compound  symmetry  functional  Hill shear modulus [GPa]  Young's modulus E in the Hill approximation [GPa]  elastic stiffness coefficient c11 [GPa]  elastic stiffness coefficient c12 [GPa]  elastic stiffness coefficient c13 [GPa]  elastic stiffness coefficient c33 [GPa]
TaSiC₂  No. 160  PET-OMAD-S (machine-learned potential)  89.16  233.7  364.1  112.3  127.3  387.9